Computed values

We ran r2SCAN-D4/SMD//B3LYP-D4 with 12 explicit outer waters on the binding of C10H12N2O8⁴⁻ to [Cr(H2O)6]³⁺ in water to give [Cr(C10H12N2O8)]⁻ and 6 H2O (ligand, in any protonation state: ethylenediaminetetraacetate) (remark: the same calculation in ωB97M-V/SMD missed its lab check; the method's mean absolute error on like measurements is 2.9 log units) and found that its log₁₀ K_bind (25 °C) is 38.6.
When zinc blende GaN with Sr on 4.17% of the cation sites and Ge on 4.17% of the cation sites (stress-free, one quasi-random Ga44Sr2Ge2N48 cell) is calculated with r2SCAN+rVV10 (remark: not checked against measurements), the cell length a is 4.529 Å.